Q: What does MACE-MPA-0+D3(BJ) (machine-learned potential) give for InAl3O6 [Cm] (remark: without LO-TO splitting)?
A: The maximum zone-center phonon frequency (no LO-TO splitting) is 866 cm⁻¹.

Task: estimate the BLYP result for Sn5C3 [P-43m] (remark: without LO-TO splitting).
Answer: maximum zone-center phonon frequency (no LO-TO splitting) 426 cm⁻¹

Task: estimate the Tersoff (force field) result for SiGe7 [Amm2] (+2% uniaxial strain along [010], other dimensions held) (remark: without LO-TO splitting).
Answer: maximum zone-center phonon frequency (no LO-TO splitting) 408 cm⁻¹

Task: estimate the MACE-MPA-0 (machine-learned potential) result for Cu2SnGeO6 [R3] (remark: without LO-TO splitting).
Answer: maximum zone-center phonon frequency (no LO-TO splitting) 537 cm⁻¹

Q: What does PET-MAD-S 1.6 (machine-learned potential) give for Ge2Pb9C [P3m1] (remark: without LO-TO splitting)?
A: The maximum zone-center phonon frequency (no LO-TO splitting) is 445 cm⁻¹.

Task: estimate the MACE-MPA-0+D3(BJ) (machine-learned potential) result for MgPbO2 [Amm2] (remark: without LO-TO splitting).
Answer: maximum zone-center phonon frequency (no LO-TO splitting) 495 cm⁻¹

Q: What does MEAM (force field) give for Fe2CoNi [R-3m] (remark: without LO-TO splitting)?
A: The maximum zone-center phonon frequency (no LO-TO splitting) is 296 cm⁻¹.

Task: estimate the GGA-PBEsol result for Hg2STe [P-4m2] (remark: without LO-TO splitting).
Answer: maximum zone-center phonon frequency (no LO-TO splitting) 214 cm⁻¹

Q: What does MACE-MPA-0 (machine-learned potential) give for Na4GeO3 [Cc] (remark: without LO-TO splitting)?
A: The maximum zone-center phonon frequency (no LO-TO splitting) is 558 cm⁻¹.

Q: What does rigid-ion Morse (force field) give for Mg6ZnO7 [C2/m] (remark: without LO-TO splitting)?
A: The maximum zone-center phonon frequency (no LO-TO splitting) is 688 cm⁻¹.

Q: What does PET-OMat-S (machine-learned potential) give for GaIn2AsSb2 [P3m1] (remark: without LO-TO splitting)?
A: The maximum zone-center phonon frequency (no LO-TO splitting) is 199 cm⁻¹.

Q: What does MACE-MPA-0 (machine-learned potential) give for BaSrPb2O6 [P4/mmm] (remark: without LO-TO splitting)?
A: The maximum zone-center phonon frequency (no LO-TO splitting) is 615 cm⁻¹.